## zero-bias junction of FE Hf₀.₅Zr₀.₅O₂(001) (Pca2_1) with Ti-terminated TiN(111) on both sides, 8 cation planes thick, ordered alloy, rock-salt TiN strained to fit the film, abrupt single-domain model, polarization counted from cubic fluorite, with W in place of the metal of the electrode's first plane at its top interface, at the top electrode
PBEsol on r2SCAN+rVV10 geometries results
remark: the same calculation in r2SCAN+rVV10 missed its lab check; includes any change in the interface's bonding
electron barrier change ΔΦn upon polarization switching (away from the electrode minus toward it): -0.26 eV

## a shorted capacitor of wurtzite ZnO (0001) between N-ended MoN(0001) electrodes, 8 cation planes thick, NiAs-type MoN strained to fit the film, abrupt single-domain model
PBEsol with a finer k-mesh on r2SCAN+rVV10 geometries results
remark: the same calculation in r2SCAN+rVV10 missed its lab check; an electrode reconstructed; carriers spilled into the film in r2SCAN+rVV10, so barriers and fields reflect a pinned band edge, not the interface; includes any change in the interface's bonding
electron barrier change ΔΦn upon polarization switching (away from the electrode minus toward it): 0.53 eV

## a shorted capacitor of wurtzite Al0.67Sc0.33N (0001) between W(110) electrodes, 10 cation planes thick, ordered alloy with zigzag chains of the rarer cation, bcc W strained to fit the film, abrupt single-domain model
TASK on r2SCAN+rVV10 geometries results
remark: the same calculation in r2SCAN+rVV10 missed its lab check; includes any change in the interface's bonding
electron barrier change ΔΦn upon polarization switching (away from the electrode minus toward it): -0.56 eV

## a shorted capacitor of wurtzite Al0.67Sc0.33N (0001) between Mo(110) electrodes, 8 cation planes thick, ordered alloy with zigzag chains of the rarer cation, bcc Mo strained to fit the film, abrupt single-domain model, with Al in place of the metal of the electrode's first plane at its top interface, at the bottom electrode
r2SCAN+rVV10 results
remark: this method missed its lab check; an electrode reconstructed; includes any change in the interface's bonding
electron barrier change ΔΦn upon polarization switching (away from the electrode minus toward it): -0.42 eV
λ_eff: -0.017 Å

## zero-bias junction of FE Hf₀.₅Zr₀.₅O₂(001) (Pca2_1) with Ta-terminated TaN(111) on both sides, 8 cation planes thick, ordered alloy, rock-salt TaN strained to fit the film, abrupt single-domain model, polarization counted from cubic fluorite, with 1/2 F added for each outermost cation at its top interface, at the bottom electrode
PBEsol on r2SCAN+rVV10 geometries results
remark: the same calculation in r2SCAN+rVV10 missed its lab check; an electrode reconstructed; includes any change in the interface's bonding
electron barrier change ΔΦn upon polarization switching (away from the electrode minus toward it): -0.72 eV

## short-circuited Mo(110)/Pca2_1-Hf₀.₅Zr₀.₅O₂(001)/Mo(110) heterostructure, 8 cation planes thick, ordered alloy, bcc Mo strained to fit the film, abrupt single-domain model, polarization counted from cubic fluorite, with 1/2 O removed for each outermost cation at its top interface, at the bottom electrode
LDA on r2SCAN+rVV10 geometries results
remark: the same calculation in r2SCAN+rVV10 missed its lab check; includes any change in the interface's bonding
electron barrier change ΔΦn upon polarization switching (away from the electrode minus toward it): 0.00 eV

## short-circuited Re(0001)/Pca2_1-HfO₂(001)/Re(0001) heterostructure, hcp rhenium constrained to the film's in-plane cell, film 8 cationic layers thick, one domain, sharp interfaces, polarization defined against the cubic fluorite parent
RPBE on r2SCAN+rVV10 geometries results
remark: the same calculation in r2SCAN+rVV10 missed its lab check; the electrode is strained by up to 5.3%; includes any change in the interface's bonding
electron barrier change ΔΦn upon polarization switching (away from the electrode minus toward it): -1.28 eV

## wurtzite ZnO(0001) film sandwiched between N-terminated HfN(111) electrodes under short-circuit conditions, 8-cation-layer monodomain film, abrupt interfaces, NaCl-type HfN strained to match
PBEsol on r2SCAN+rVV10 geometries results
remark: the same calculation in r2SCAN+rVV10 missed its lab check; an electrode reconstructed; sensitive to the k-mesh; carriers spilled into the film in r2SCAN+rVV10, so barriers and fields reflect a pinned band edge, not the interface; includes any change in the interface's bonding
electron barrier change ΔΦn upon polarization switching (away from the electrode minus toward it): -0.83 eV